Task: estimate the LDA result for SnCd₆SiNF in F-43m, No. 216 (remark: doubtful: it includes the strain energy of another functional's geometry).
Answer: formation energy 0.17 eV/atom

Task: estimate the PET-OMat-S (machine-learned potential) result for Al₂PtPdLu₄ in Pmm2, No. 25.
Answer: formation energy -0.75 eV/atom

Q: What does PET-OMAD-S (machine-learned potential) give for K2PdS2 in Immm?
A: The formation energy is -0.95 eV/atom.

Q: What does LDA give for IrMo₄ in I4/m, No. 87 (remark: doubtful: it includes the strain energy of another functional's geometry)?
A: The formation energy is 0.09 eV/atom.

Q: What does PET-OMat-S (machine-learned potential) give for Pb₃Cu₂Se₃Te₂ in R-3m, No. 166?
A: The formation energy is -0.17 eV/atom.

Task: estimate the GGA-PBEsol result for NiPd₃Ti₂Ge₃ in Amm2, No. 38.
Answer: formation energy -0.54 eV/atom

Task: estimate the vdW-DF-C09 result for NiCo₄RhPt₂ in P4/mmm, No. 123 (remark: doubtful: it includes the strain energy of another functional's geometry).
Answer: formation energy -0.01 eV/atom

Q: What does PET-OMat-S (machine-learned potential) give for Nb₅Sb in Cmmm, No. 65?
A: The formation energy is -0.11 eV/atom.

Q: What does GGA-PBEsol give for Zr₂NbC₂ in Immm, No. 71?
A: The formation energy is -0.71 eV/atom.

Q: What does r²SCAN give for MgCu2SnSe4 in I-4?
A: The formation energy is -0.62 eV/atom.

Q: What does HSE give for AlAu₃Mg₄ in R-3m, No. 166 (remark: doubtful: it includes the strain energy of another functional's geometry)?
A: The formation energy is -0.44 eV/atom.

Q: What does WC give for NaBiS2 in R3m?
A: The formation energy is -0.75 eV/atom.